Within transition-state theory on r2SCAN+rVV10, the reaction Hf(NMe2)4 → C8H23HfN4* + H* (by C-H scission; Hf(NMe2)4 = tetrakis(dimethylamido)hafnium) at a full inhibitor layer of butyl(dimethylamino)dimethylsilane (bound by SiMe2(nBu)(NMe2) → SiC8H20N* + ½ H2; 2.0 per nm²), less one molecule per cell, on clean W(110) surface (1.48 nm² slab cell, gas phase at 10 Pa) (remark: not checked against measurements; with estimated vibrations) is found to have a Arrhenius activation energy of the reaction from the adsorbed state (250 °C) of 0.50 eV, a log10 of the prefactor of the reaction from the adsorbed state in s⁻¹ (250 °C) of 8.5, a log10 of the rate constant of the reaction from the adsorbed state in s⁻¹ (250 °C) of 3.7 and a log10 of the reaction probability per collision (250 °C) of -8.1.
Within transition-state theory on rev-vdW-DF2//r2SCAN+rVV10, the reaction [C4H9S]* + HfCl4 → Cl* + [C4H9S]HfCl3 at a full inhibitor layer of butanethiol (bound by BuSH → C4H9S* + ½ H2; 5.6 per nm²), less one molecule per cell, on clean TiN (100) facet (1.78 nm² slab cell, gas phase at 10 Pa) (remark: not checked against measurements; from a constrained structure, not a true saddle; the constraint may raise the top; the products lie above the transition state; the reference layer relaxed to a lower form; with estimated vibrations) is found to have a Arrhenius activation energy of the reaction from the adsorbed state (250 °C) of 1.07 eV, a log10 of the rate constant of the reaction from the adsorbed state in s⁻¹ (250 °C) of 1.3 and a log10 of the reaction probability per collision (250 °C) of -13.5.
Within transition-state theory on rev-vdW-DF2//r2SCAN+rVV10, the reaction N-H* + Ru(tmm)(CO)3 → N-Ru(CO)3(tmm·H)* (Ru(tmm)(CO)3 = tricarbonyl(trimethylenemethane)ruthenium) at a full inhibitor layer of butanal (bound by butanal → C4H8O*; 0.9 per nm²) on amorphous Si3N4 with 4.3 NH2 and 4.3 NH per nm² (1.16 nm² cell, gas at 10 Pa) (remark: not checked against measurements; from a constrained structure, not a true saddle; its edge-sharing tetrahedra may be unusually reactive; one patch of a glass that a learned potential made; the slab has a lower form; the true top may be higher; with estimated vibrations) is found to have a Arrhenius activation energy of the reaction from the adsorbed state (250 °C) of 0.93 eV, a log10 of the rate constant of the reaction from the adsorbed state in s⁻¹ (250 °C) of 4.2, a log10 of the reverse rate constant in s⁻¹ (250 °C) of 7.8 and a log10 of the forward rate per site in s⁻¹, ignoring the reverse reaction (250 °C) of -4.2.
The reaction HfCp(NMe2)3 → C11H22HfN3* + H* (by C-H scission; HfCp(NMe2)3 = (cyclopentadienyl)tris(dimethylamido)hafnium) at a full inhibitor layer of hexafluoroacetylacetone (enol) (bound by Hhfac → C5HO2F6* + ½ H2; 2.7 per nm²), less one molecule per cell, on bare Cu(111) (1.48 nm² cell, gas at 10 Pa) was studied in transition-state theory on rev-vdW-DF2//r2SCAN+rVV10 (remark: not checked against measurements; an unconfirmed saddle; the inhibitors move aside, over an unknown barrier; with estimated vibrations), where its Arrhenius activation energy of the reaction from the adsorbed state (250 °C) equals 0.42 eV, its log10 of the rate constant of the reaction from the adsorbed state in s⁻¹ (250 °C) equals 8.7 and its log10 of the reaction probability per collision (250 °C) equals -2.7.